Calculated properties

Crystal & Symmetry & Theory & Result \\
\hline
AlNbZr & I4/mmm, No. 139 & r2SCAN & interband imaginary permittivity ε″ at 0.5 eV 48; interband imaginary permittivity ε″ at 0.75 eV 37; interband imaginary permittivity ε″ at 1 eV 33; interband imaginary permittivity ε″ at 1.25 eV 27; interband imaginary permittivity ε″ at 1.5 eV 23; interband imaginary permittivity ε″ at 2 eV 17 \\
Ge2Pd6S & P-62m, No. 189 & r2SCAN & interband imaginary permittivity ε″ at 3 eV 10; interband imaginary permittivity ε″ at 5 eV 6.8 \\
AuMnPd2 & P4/mmm, No. 123 & r2SCAN & interband imaginary permittivity ε″ at 3 eV 12; interband imaginary permittivity ε″ at 5 eV 5.0 \\
AsHf2Rh5 & Pbam, No. 55 & r2SCAN & interband imaginary permittivity ε″ at 0.5 eV 48; interband imaginary permittivity ε″ at 0.75 eV 40; interband imaginary permittivity ε″ at 1 eV 27; interband imaginary permittivity ε″ at 1.25 eV 31; interband imaginary permittivity ε″ at 1.5 eV 31; interband imaginary permittivity ε″ at 2 eV 26 \\
Hg2Sr & P6/mmm, No. 191 & r2SCAN & interband imaginary permittivity ε″ at 0.5 eV 52; interband imaginary permittivity ε″ at 0.75 eV 25; interband imaginary permittivity ε″ at 1 eV 22; interband imaginary permittivity ε″ at 1.25 eV 21; interband imaginary permittivity ε″ at 1.5 eV 21; interband imaginary permittivity ε″ at 2 eV 13 \\
NiRuZnZr & Pmmm, No. 47 & r2SCAN & interband imaginary permittivity ε″ at 0.5 eV 48; interband imaginary permittivity ε″ at 0.75 eV 38; interband imaginary permittivity ε″ at 1 eV 33; interband imaginary permittivity ε″ at 1.25 eV 33; interband imaginary permittivity ε″ at 1.5 eV 31; interband imaginary permittivity ε″ at 2 eV 37 \\
N5Sc4Ta & Immm, No. 71 & r2SCAN & interband imaginary permittivity ε″ at 3 eV 2.2; interband imaginary permittivity ε″ at 5 eV 6.5 \\
ScPtCuAl & F-43m & r2SCAN & interband imaginary permittivity ε″ at 3 eV 7.9; interband imaginary permittivity ε″ at 5 eV 9.0 \\
ScAl3 & R-3m & r2SCAN & interband imaginary permittivity ε″ at 3 eV 20; interband imaginary permittivity ε″ at 5 eV 12 \\
Ba2Au4GeSi3 & P-4m2 & r2SCAN & interband imaginary permittivity ε″ at 3 eV 10; interband imaginary permittivity ε″ at 5 eV 6.7 \\
GdPt3 & Pm-3m, No. 221 & r2SCAN & interband imaginary permittivity ε″ at 0.5 eV 20; interband imaginary permittivity ε″ at 0.75 eV 16; interband imaginary permittivity ε″ at 1 eV 11; interband imaginary permittivity ε″ at 1.25 eV 8.0; interband imaginary permittivity ε″ at 1.5 eV 16; interband imaginary permittivity ε″ at 2 eV 17 \\
AgPd6Rh & P4/mmm, No. 123 & r2SCAN & interband imaginary permittivity ε″ at 0.5 eV 105; interband imaginary permittivity ε″ at 0.75 eV 84; interband imaginary permittivity ε″ at 1 eV 65; interband imaginary permittivity ε″ at 1.25 eV 41; interband imaginary permittivity ε″ at 1.5 eV 31; interband imaginary permittivity ε″ at 2 eV 20 \\
Cu2Sr & P6/mmm, No. 191 & r2SCAN & interband imaginary permittivity ε″ at 3 eV 7.7; interband imaginary permittivity ε″ at 5 eV 2.9 \\
Pd8Ti & I4/mmm, No. 139 & r2SCAN & interband imaginary permittivity ε″ at 0.5 eV 72; interband imaginary permittivity ε″ at 0.75 eV 54; interband imaginary permittivity ε″ at 1 eV 42; interband imaginary permittivity ε″ at 1.25 eV 38; interband imaginary permittivity ε″ at 1.5 eV 38; interband imaginary permittivity ε″ at 2 eV 29 \\
AuBaPd & P-6m2, No. 187 & r2SCAN & interband imaginary permittivity ε″ at 0.5 eV 0.31; interband imaginary permittivity ε″ at 0.75 eV 3.5; interband imaginary permittivity ε″ at 1 eV 7.1; interband imaginary permittivity ε″ at 1.25 eV 13; interband imaginary permittivity ε″ at 1.5 eV 11; interband imaginary permittivity ε″ at 2 eV 9.7 \\
AlHf4Ru5 & P4/mmm, No. 123 & r2SCAN & interband imaginary permittivity ε″ at 3 eV 19; interband imaginary permittivity ε″ at 5 eV 13 \\